- aqueous [Mn(H$_{2}$O)$_{6}$]²⁺ ion, octahedrally coordinated, sextet spin state: ωB97M-V/SMD//B3LYP-D4 with no outer waters intrinsic atomic orbital charge on Mn 1.48 e, mean intrinsic atomic orbital charge per water ligand 0.09 e, intrinsic atomic orbital charge on the most positive H 0.435 e, spin population on Mn 4.81
- [Mn(NH$_{3}$)$_{2}$(H$_{2}$O)$_{4}$]³⁺(aq), octahedral, S = 2: ωB97M-V/SMD//B3LYP-D4 with no outer waters intrinsic atomic orbital charge on Mn 1.72 e, mean intrinsic atomic orbital charge per ammonia ligand 0.33 e, mean intrinsic atomic orbital charge per water ligand 0.15 e, intrinsic atomic orbital charge on the most positive H 0.460 e, spin population on Mn 3.98
- [Mn(OH)$_{4}$]²⁻ anion in water, tetrahedral, sextet: ωB97M-V/SMD//B3LYP-D4 with no outer waters intrinsic atomic orbital charge on Mn 1.36 e, mean intrinsic atomic orbital charge per hydroxide ligand -0.84 e, intrinsic atomic orbital charge on the most positive H 0.359 e, spin population on Mn 4.74
- Mn(NH$_{3}$)$_{3}$(OH)(H$_{2}$O)⁺ (aq), trigonal bipyramidal, sextet: ωB97M-V/SMD//B3LYP-D4 with no outer waters intrinsic atomic orbital charge on Mn 1.40 e, mean intrinsic atomic orbital charge per ammonia ligand 0.11 e, intrinsic atomic orbital charge on the hydroxide ligand -0.80 e, intrinsic atomic orbital charge on the water ligand 0.06 e, intrinsic atomic orbital charge on the most positive H 0.425 e, spin population on Mn 4.78
- aqueous [Mn(NH3)4(H2O)2]²⁺, octahedral, sextet: ωB97M-V/SMD//B3LYP-D4 with no outer waters intrinsic atomic orbital charge on Mn 1.42 e, mean intrinsic atomic orbital charge per ammonia ligand 0.11 e, mean intrinsic atomic orbital charge per water ligand 0.07 e, intrinsic atomic orbital charge on the most positive H 0.427 e, spin population on Mn 4.81
- aqueous [Mn(OH)(H$_{2}$O)$_{5}$]²⁺ ion, octahedral, S = 2: ωB97M-V/SMD//B3LYP-D4 with no outer waters intrinsic atomic orbital charge on Mn 1.71 e, intrinsic atomic orbital charge on the hydroxide ligand -0.42 e, mean intrinsic atomic orbital charge per water ligand 0.14 e, intrinsic atomic orbital charge on the most positive H 0.454 e, spin population on Mn 3.88